nitrided Si(001)/SiO2 stack, Si atom (bonded to 1 F at 1.60 Å and 3 Si at 2.34 to 2.40 Å; bonded to the added F; 1.4 Å into the Si from the interface) at a Si dangling bond (backed by three Si) with added F (charge 0; 0.6 Å into the Si from the interface) in a stack
functional: PBEsol ΔSCF on HSE06 geometries
remark: atoms' shifts narrowly missed their lab check; one small model of the interface; the frozen core made Si's shifts 12% too large in test molecules
Si 2p CLS vs. the same atom with the defect absent: 0.91 eV
initial-state term of ΔE_B(Si 2p) relative to the same atom in the defect-free model: 0.78 eV
screening part of the defect-induced Si 2p core-level shift (same atom, with vs. without the defect): 0.13 eV